Ni4B2P (Pnma), (100) surface
functional: the study of adsorption in HSE06 (starting from r2SCAN's structures)
HSE06 adsorption energy of Cl: -2.06 eV
OH adsorption energy (HSE06): -0.79 eV
difference in adsorption energy (Cl minus OH) at the HSE06 level: -1.27 eV